crystal & space group & system & method & result \\
\hline
HfTaNbC3 & P3m1 & +1.2% biaxial strain in the (11-20) plane & EV93 & mean density of states in a window of roughly ±0.2 eV centred on EF 0.286 states/eV per atom \\
BaMgAl & I4/mmm & - & HSE06 & mean density of states in a window of roughly ±0.2 eV centred on EF 0.558 states/eV per atom \\
NaIrF6 & R-3 & +1.5% [1-100] uniaxial strain & PBEsol & mean density of states in a window of roughly ±0.2 eV centred on EF 0.961 states/eV per atom; spin polarization P close to the Fermi level -100 %; largest atomic spin magnetic moment 0.994 Bohr magnetons; E_strained − E_unstrained 0.118 meV atom⁻¹; stress along the uniaxial loading direction (positive for tension) 0.106 GPa \\
CdLa2 & Cmcm & - & HSE06 & mean density of states in a window of roughly ±0.2 eV centred on EF 0.909 states/eV per atom \\
Pt2Mo-type MoNi2 & Immm & - & r2SCAN+rVV10 & mean density of states in a window of roughly ±0.2 eV centred on EF 0.668 states/eV per atom; mean magnitude of the group velocity on the Fermi surface 4.032 10⁵ m/s \\
LaAgIn5 & P4/mmm & - & vdW-DF3-opt1 & mean density of states in a window of roughly ±0.2 eV centred on EF 0.471 states/eV per atom \\
MgSc2B6 & P6/mmm & - & HSE06 & mean density of states in a window of roughly ±0.2 eV centred on EF 0.129 states/eV per atom; isotropic shear modulus μ (Hill approximation) 191.4 GPa; aggregate Young's modulus Y (VRH) 427.4 GPa; C11 517.7 GPa; C12 55.77 GPa; C13 34.42 GPa \\
La2PtAl3 & R-3m & at 0.5 GPa & r2SCAN+SOC & mean density of states in a window of roughly ±0.2 eV centred on EF 0.501 states/eV per atom \\
Ta3ZrW2 & P4/mmm & uniaxial [001] strain of +3%, laterally clamped & r2SCAN & mean density of states in a window of roughly ±0.2 eV centred on EF 0.943 states/eV per atom; E_strained − E_unstrained 13.10 meV atom⁻¹; stress along the uniaxial loading direction (positive for tension) 7.564 GPa \\
L12 ZrRh3 & - & - & HSE06 & mean density of states in a window of roughly ±0.2 eV centred on EF 0.561 states/eV per atom; mean magnitude of the group velocity on the Fermi surface 6.218 10⁵ m/s \\
Zr2RuAl3 & R-3m & - & HISS & mean density of states in a window of roughly ±0.2 eV centred on EF 0.524 states/eV per atom \\
AuCuIn4 & I422 & - & PBEsol & mean density of states in a window of roughly ±0.2 eV centred on EF 0.372 states/eV per atom; unscreened plasma energy averaged over polarisation directions 7.979 eV; ωp (basal plane) 7.784 eV; c-axis Drude plasma frequency 8.354 eV; orientationally averaged ρλ figure of merit 9.246 10⁻¹⁶ Ω m²; in-plane ρλ product 9.925 10⁻¹⁶ Ω m² \\